First-principles data

compound, space group, theory, lowest optical phonon at the zone centre (negative if imaginary) [cm⁻¹]
hexagonal VAgS2, P63/mmc, MACE-MPA-0 (machine-learned potential), 39.93
orthorhombic HgPb2Se3, Immm, MACE-MPA-0 (machine-learned potential), -33.78